DFT results

r2SCAN run on ZnAu2Pd in P4/mmm finished: quadrupole coupling size (Zn) = 3.13 MHz, highest NQR line (Zn) = 0.939 MHz
r2SCAN run on CuNiHf in Cmcm finished: quadrupole coupling size (Ni) = 8.67 MHz, highest NQR line (Ni) = 4.68 MHz, field gradient Vzz (Cu) = 5.76 ×10²¹ V/m², field gradient's asymmetry (Cu) = 0.19, quadrupole coupling size (Cu) = 30.7 MHz, highest NQR line (Cu) = 15.4 MHz
r2SCAN run on Al4Au2LaSi in P4/nmm finished: quadrupole coupling size (Al) = 5.28 MHz, highest NQR line (Al) = 1.51 MHz, field gradient Vzz (Si) = -0.75 ×10²¹ V/m², field gradient's asymmetry (Si) = 0.00
r2SCAN run on Ca2Au3Ga4Sb in P-4m2 finished: quadrupole coupling size (Sb) = 262 MHz, highest NQR line (Sb) = 78.7 MHz
r2SCAN run on CuNiTi2 in P4/mmm finished: quadrupole coupling size (Ni) = 3.61 MHz, highest NQR line (Ni) = 1.81 MHz, field gradient Vzz (Cu) = 1.66 ×10²¹ V/m², field gradient's asymmetry (Cu) = 0.00, quadrupole coupling size (Cu) = 8.81 MHz, highest NQR line (Cu) = 4.40 MHz
r2SCAN run on V8Mn2Co in C2/m finished: quadrupole coupling size (Co) = 14.1 MHz, highest NQR line (Co) = 2.99 MHz
r2SCAN run on Zn2Ni5Ti in I4/mmm finished: quadrupole coupling size (Zn) = 5.46 MHz, highest NQR line (Zn) = 1.64 MHz
r2SCAN run on InSrLi in Imma finished: quadrupole coupling size (Sr) = 13.3 MHz, highest NQR line (Sr) = 2.17 MHz, field gradient Vzz (In) = 10.4 ×10²¹ V/m², field gradient's asymmetry (In) = 0.13, quadrupole coupling size (In) = 194 MHz, highest NQR line (In) = 32.2 MHz
r2SCAN run on Au6PdMg in P-6m2 finished: quadrupole coupling size (Pd) = 10.3 MHz, highest NQR line (Pd) = 3.09 MHz
r2SCAN run on IrNiSb in P4/nmm finished: quadrupole coupling size (Sb) = 116 MHz, highest NQR line (Sb) = 34.8 MHz
r2SCAN run on In4Ag3Ba2Ge in P-4m2 finished: quadrupole coupling size (Ge) = 37.8 MHz, highest NQR line (Ge) = 6.30 MHz
r2SCAN run on Ti3NbS6 in R-3 finished: quadrupole coupling size (S) = 2.34 MHz, highest NQR line (S) = 1.29 MHz